* Cs4LiFeBr8 in #123: DFT (PBE) maximum site-projected spin moment 2.606 μB
* nickel(II) chromate in #63, +1% uniaxial strain along [100]: DFT (PBEsol) maximum site-projected spin moment 1.388 μB, total energy per atom referenced to zero strain 0.597 meV per atom, applied uniaxial stress (σ > 0 for tension) 1.778 GPa